Computed values

CoAg₃Cu₂ (C2/m) by EAM (force field) (remark: without LO-TO splitting) => highest Γ-point phonon frequency 235 cm⁻¹
SbAt3 (R-3) by optB88-vdW (remark: without LO-TO splitting) => highest Γ-point phonon frequency 139 cm⁻¹
MgBeCd₂Te₄ (Cm) by DFT (PBEsol) (remark: without LO-TO splitting) => highest Γ-point phonon frequency 435 cm⁻¹
Fr₂Tl₃I₅ (C2/m) by DFT (PBEsol) (remark: without LO-TO splitting) => highest Γ-point phonon frequency 75 cm⁻¹
Co8Ga (I4/mmm) by r2SCAN meta-GGA (remark: without LO-TO splitting) => highest Γ-point phonon frequency 276 cm⁻¹
ordered InP₀.₄As₀.₆ (C2) by DFT (PBEsol) (remark: without LO-TO splitting) => highest Γ-point phonon frequency 315 cm⁻¹
Ga5Al7 (C2/m) by MACE-MPA-0 (machine-learned potential) (remark: without LO-TO splitting) => highest Γ-point phonon frequency 229 cm⁻¹
ZrIr₂Si (Cmcm) by DFT (PBEsol) (remark: without LO-TO splitting) => highest Γ-point phonon frequency 409 cm⁻¹
V₃Mo₂Cr₄ (P3̄m1) by MACE-MPA-0 (machine-learned potential) (remark: without LO-TO splitting) => highest Γ-point phonon frequency 304 cm⁻¹
CaY₂Se₄ (Imma) by DFT (PBEsol) (remark: without LO-TO splitting) => highest Γ-point phonon frequency 234 cm⁻¹
Fr2NaAlCl6 (Fm-3m) by DFT (PBEsol) (remark: without LO-TO splitting) => highest Γ-point phonon frequency 330 cm⁻¹
NbRh₂Zn (I4/mmm) by DFT (PBEsol) (remark: without LO-TO splitting) => highest Γ-point phonon frequency 218 cm⁻¹
Pd₃AgZn (C2/m) by PET-MAD-S 1.6 (machine-learned potential) (remark: without LO-TO splitting) => highest Γ-point phonon frequency 221 cm⁻¹
Zr4SnPN2 (P-6m2) by SevenNet-0 (machine-learned potential) (remark: without LO-TO splitting) => highest Γ-point phonon frequency 399 cm⁻¹
Hf₂ZrCo₃ (P4/mmm) by r2SCAN meta-GGA (remark: doubtful; without LO-TO splitting) => highest Γ-point phonon frequency 225 cm⁻¹
MgTiNi (P4/nmm) by DFT (PBEsol) (remark: without LO-TO splitting) => highest Γ-point phonon frequency 300 cm⁻¹
Mg₄NiO₅ (C2/m) by SevenNet-l3i5+D3(BJ) (machine-learned potential) (remark: without LO-TO splitting) => highest Γ-point phonon frequency 555 cm⁻¹
ZrTiSn (I4/mmm) by PET-OMat-S (machine-learned potential) (remark: without LO-TO splitting) => highest Γ-point phonon frequency 268 cm⁻¹
ZrPdSi (P-62m) by DFT (PBEsol) (remark: without LO-TO splitting) => highest Γ-point phonon frequency 363 cm⁻¹
Ca₂AgN (Cmcm) by DFT (PBEsol) (remark: without LO-TO splitting) => highest Γ-point phonon frequency 458 cm⁻¹
PtPd₅Ag₄ (P4/mmm) by EAM (force field) (remark: without LO-TO splitting) => highest Γ-point phonon frequency 195 cm⁻¹
Zn₂SiF₈ (C2/m) by PET-MAD-S 1.6 (machine-learned potential) (remark: without LO-TO splitting) => highest Γ-point phonon frequency 703 cm⁻¹
Pd₈Ga₂Ge (Immm) by PET-OMAD-S (machine-learned potential) (remark: without LO-TO splitting) => highest Γ-point phonon frequency 229 cm⁻¹
CdSnSeTe (R3m) by rev-vdW-DF2 (remark: without LO-TO splitting) => highest Γ-point phonon frequency 169 cm⁻¹